We ran HSE03 on CaCo2As2 (I4/mmm) and found that its calculated band gap is 0.00 eV.
When ScIrSi3 (I4mm) is calculated with r²SCAN, the calculated band gap is 0.00 eV.
We ran BEEF-vdW on Ge8Ir6MoW (R3, rhombohedral) and found that its calculated band gap is 0.00 eV.
We ran MS-PBEl on Co2GaMn4Si (P-4m2, tetragonal) (+2.4% biaxial strain in the (001) plane, other dimensions held) (remark: doubtful) and found that its calculated band gap is 0.00 eV.
When B3ReU (P6_3/mmc, hexagonal) (+0.8% uniaxial strain along [11-20]) is calculated with r²SCAN, the calculated band gap is 0.00 eV.
When Hg3S4Sn (P-43m, cubic) (+2% biaxial strain in the (001) plane) is calculated with evGW0@PBEsol, the calculated band gap is 0.84 eV.
When C5H9NO3S (P1, triclinic) is calculated with DD-r²SCANH, the calculated band gap is 7.65 eV.
We ran HSE06 on HfLu2O6Sr (R-3, rhombohedral) (-1% biaxial strain in the (0001) plane) and found that its calculated band gap is 5.78 eV.